We ran LDA on orthorhombic Fe2PtNi (space group Pmm2, orthorhombic) (remark: doubtful: it includes the strain energy of another functional's geometry) and found that its energy of formation is -0.10 eV per atom.

When tetragonal KLaHf2O6 (space group P4/mmm, tetragonal) is calculated with PBEsol+D3(BJ)-ATM, the energy of formation is -3.36 eV per atom.